free-standing (10-11) film of 6 cation layers cut from hexagonal (P-3m1) La2O3, Miller indices referred to a 3.9 × 3.9 × 6.1 Å cell, clean surface
functional: r2SCAN+rVV10
remark: not checked against measurements
in-plane surface stress τ in the direction of the 3.93 Å cell vector (positive in tension): -3.55 N/m
transverse surface stress (90° to the 3.93 Å cell axis, tensile > 0): 1.04 N/m
magnitude of the surface shear stress along the 3.93 Å cell edge: 0.00 N/m